Simulation summary

Calculations on a (0001) film of Pt2AuSn4 (about 9 Å thick (on the ordered crystal's own axes)) with DFT-HSE06 yield a DOS near EF (about ±0.2 eV) of 0.497 states/eV per atom. With DFT-r2SCAN, we obtain for the (100) surface of MoRh2Co (I4/mmm) (7.5 Å film) a DOS near EF (about ±0.2 eV) of 1.065 states/eV per atom, a spin polarization near the Fermi level of -3.61 % and a largest single-site spin moment (m_max) of 2.117 μB.